Computed values

HSE run on (110)-oriented Ta5Nb3 surface in P4/mmm, tetragonal, film thickness 9.3 Å finished: calculated bandgap energy = 0.0 eV